First-principles data

- CHNH2* → NH2* + CH* over the Si-terminated (011) facet of PtSi (b < a < c): harmonic transition-state theory on r²SCAN+rVV10//rev-vdW-DF2 (remark: the same calculation in rev-vdW-DF2 missed its lab check on barriers) log10 k_fwd (s⁻¹) at 200 °C 0.4, log10 k_fwd (s⁻¹) at 300 °C 2.4, log10 k_fwd (s⁻¹) at 400 °C 3.9
- elementary step TaI* + H* → Ta* + HI* on Al3Ta(110) with Al termination: harmonic transition-state theory on optB88-vdW//rev-vdW-DF2 (remark: the same calculation in rev-vdW-DF2 missed its lab check on barriers; a lower minimum lies just before the saddle) common logarithm of the rate constant of the forward reaction in s⁻¹ per site, at 200 °C and unit coverages -8.6, common logarithm of the rate constant of the forward reaction in s⁻¹ per site, at 300 °C and unit coverages -4.7, common logarithm of the rate constant of the forward reaction in s⁻¹ per site, at 400 °C and unit coverages -1.9
- reaction (MeCp)* + O* → cyclo[C(CH2)CHCHCHCH]* + OH* on Ru(0001): harmonic transition-state theory on r²SCAN+rVV10//rev-vdW-DF2 (remark: the same calculation in rev-vdW-DF2 missed its lab check on barriers) common logarithm of the rate constant of the forward reaction in s⁻¹ per site, at 200 °C and unit coverages -0.4, common logarithm of the rate constant of the forward reaction in s⁻¹ per site, at 300 °C and unit coverages 1.9, common logarithm of the rate constant of the forward reaction in s⁻¹ per site, at 400 °C and unit coverages 3.5, log₁₀(k_−1/s⁻¹), reverse step, per site with θ = 1 for each reacting adsorbate, T = 300 °C 3.3
- the reaction HCl* + O* → OH* + Cl* on Cu(111): harmonic transition-state theory on RPBE//rev-vdW-DF2 common logarithm of the rate constant of the forward reaction in s⁻¹ per site, at 200 °C and unit coverages 10.9, common logarithm of the rate constant of the forward reaction in s⁻¹ per site, at 300 °C and unit coverages 11.1, common logarithm of the rate constant of the forward reaction in s⁻¹ per site, at 400 °C and unit coverages 11.3, log₁₀(k_−1/s⁻¹), reverse step, per site with θ = 1 for each reacting adsorbate, T = 300 °C 1.9
- the reaction Rh(acac)2* + O* → Rh(acac)* + CH3C(O)2CHC(CH3)O* on Rh(111), acac: acetylacetonate: harmonic transition-state theory on RPBE//rev-vdW-DF2 (remark: close to its periodic image, so may depend on the cell's size; DFT didn't follow the whole path) common logarithm of the rate constant of the forward reaction in s⁻¹ per site, at 200 °C and unit coverages -5.2, common logarithm of the rate constant of the forward reaction in s⁻¹ per site, at 300 °C and unit coverages -1.7, common logarithm of the rate constant of the forward reaction in s⁻¹ per site, at 400 °C and unit coverages 0.8, log₁₀(k_−1/s⁻¹), reverse step, per site with θ = 1 for each reacting adsorbate, T = 300 °C 4.4
- the reaction TiCpCl2* → TiCl2* + (Cp)* on Si-terminated C49-TiSi2(021) (axes a < c < b): harmonic transition-state theory on RPBE//rev-vdW-DF2 (remark: the surface itself rearranges; a much lower path may exist; DFT didn't follow the whole path) log10 k_fwd (s⁻¹) at 200 °C -1.9, log10 k_fwd (s⁻¹) at 300 °C 0.8, log10 k_fwd (s⁻¹) at 400 °C 2.7
- the reaction Ti(C2H5)Br3* + H* → TiBr3* + C2H6* on Al-terminated γ-TiAl(110): harmonic transition-state theory on optB88-vdW//rev-vdW-DF2 (remark: the same calculation in rev-vdW-DF2 missed its lab check on barriers; a much lower path may exist) common logarithm of the rate constant of the forward reaction in s⁻¹ per site, at 200 °C and unit coverages -0.4, common logarithm of the rate constant of the forward reaction in s⁻¹ per site, at 300 °C and unit coverages 2.0, common logarithm of the rate constant of the forward reaction in s⁻¹ per site, at 400 °C and unit coverages 3.8, log₁₀(k_−1/s⁻¹), reverse step, per site with θ = 1 for each reacting adsorbate, T = 300 °C 0.7
- the reaction SiIN(C(CH3)(NCH3))(CH3)* → Me-amd* + SiI* on Si-terminated IrSi(011) (axes b < a < c), Me-amd: N,N'-dimethylacetamidinate: harmonic transition-state theory on r²SCAN+rVV10//rev-vdW-DF2 (remark: the same calculation in rev-vdW-DF2 missed its lab check on barriers) log10 k_fwd (s⁻¹) at 200 °C 3.4, log10 k_fwd (s⁻¹) at 300 °C 5.2, log10 k_fwd (s⁻¹) at 400 °C 6.4
- conversion of adsorbed TiBr4 and adsorbed AlH3 into adsorbed AlH3Br and adsorbed TiBr3 on Al-terminated Al3Ti(110): harmonic transition-state theory on optB88-vdW//rev-vdW-DF2 (remark: the same calculation in rev-vdW-DF2 missed its lab check on barriers; the program warned about an electronic state) common logarithm of the rate constant of the forward reaction in s⁻¹ per site, at 200 °C and unit coverages 7.0, common logarithm of the rate constant of the forward reaction in s⁻¹ per site, at 300 °C and unit coverages 8.0, common logarithm of the rate constant of the forward reaction in s⁻¹ per site, at 400 °C and unit coverages 8.6, log₁₀(k_−1/s⁻¹), reverse step, per site with θ = 1 for each reacting adsorbate, T = 300 °C 8.4
- the reaction cyclo[CCHCHCHCH]* → cyclo[CCCHCHCH]* + H* on Al/Ni-terminated NiAl(110): harmonic transition-state theory on optB88-vdW//rev-vdW-DF2 (remark: the same calculation in rev-vdW-DF2 missed its lab check on barriers) log10 k_fwd (s⁻¹) at 200 °C 6.9, log10 k_fwd (s⁻¹) at 300 °C 8.0, log10 k_fwd (s⁻¹) at 400 °C 8.8, log₁₀(k_−1/s⁻¹), reverse step, per site with θ = 1 for each reacting adsorbate, T = 300 °C 8.1
- the reaction Me-amd* + H2O* → HMe-amd* + OH* on Ir(111), HMe-amd: N,N'-dimethylacetamidine, Me-amd: N,N'-dimethylacetamidinate: harmonic transition-state theory on r²SCAN+rVV10//rev-vdW-DF2 (remark: the same calculation in rev-vdW-DF2 missed its lab check on barriers) common logarithm of the rate constant of the forward reaction in s⁻¹ per site, at 200 °C and unit coverages 6.5, common logarithm of the rate constant of the forward reaction in s⁻¹ per site, at 300 °C and unit coverages 7.1, common logarithm of the rate constant of the forward reaction in s⁻¹ per site, at 400 °C and unit coverages 7.6
- reaction Mo(CH2CHCH2)Cp(CO)2* → Mo(CH2CHCH2)Cp(CO)* + CO* on Mo(110) precovered with 1.7 (Cp) per nm², supercell area of 1.75 nm²: harmonic transition-state theory on rev-vdW-DF2 (remark: this method missed its lab check on clean surfaces' barriers; an adsorbed state may be short-lived; may be too fast, as any rise to the separated fragments isn't counted) log10 k_fwd (s⁻¹) at 200 °C 8.0, log10 k_fwd (s⁻¹) at 300 °C 8.8, log10 k_fwd (s⁻¹) at 400 °C 9.4
- SiClF2(a) → SiClF(a) + F(a) on the Si-terminated (112) face of the tetragonal polymorph of MoSi2: harmonic transition-state theory on rev-vdW-DF2 (remark: this method missed its lab check on barriers; the saddle has no imaginary mode on a rigid slab) log10 k_fwd (s⁻¹) at 200 °C 8.1, log10 k_fwd (s⁻¹) at 300 °C 8.8, log10 k_fwd (s⁻¹) at 400 °C 9.3, log₁₀(k_−1/s⁻¹), reverse step, per site with θ = 1 for each reacting adsorbate, T = 300 °C 8.1
- CH3C(CH2)NCH_ads → CH2C(CH2)NCH_ads + H_ads on silicon-terminated CoSi2(111): harmonic transition-state theory on rev-vdW-DF2 (remark: this method missed its lab check on barriers) log10 k_fwd (s⁻¹) at 200 °C 2.8, log10 k_fwd (s⁻¹) at 300 °C 4.4, log10 k_fwd (s⁻¹) at 400 °C 5.5, log₁₀(k_−1/s⁻¹), reverse step, per site with θ = 1 for each reacting adsorbate, T = 300 °C 5.6
- the reaction B2* → 2 B* on Ni-terminated δ-Ni2Si(100) (axes b < a < c): harmonic transition-state theory on rev-vdW-DF2 (remark: this method missed its lab check on barriers; the saddle has no imaginary mode on a rigid slab; the surface itself rearranges) log10 k_fwd (s⁻¹) at 200 °C 9.1, log10 k_fwd (s⁻¹) at 300 °C 9.8, log10 k_fwd (s⁻¹) at 400 °C 10.3
- the reaction SiH3OH* → SiH2OH* + H* on W(110): harmonic transition-state theory on optB88-vdW//rev-vdW-DF2 (remark: the same calculation in rev-vdW-DF2 missed its lab check on barriers; it probably has a faster way to split) log10 k_fwd (s⁻¹) at 200 °C 12.9, log10 k_fwd (s⁻¹) at 300 °C 12.9, log10 k_fwd (s⁻¹) at 400 °C 13.0, log₁₀(k_−1/s⁻¹), reverse step, per site with θ = 1 for each reacting adsorbate, T = 300 °C 9.7, log10 γ at 300 °C, γ = reaction probability per gas-surface collision 0.0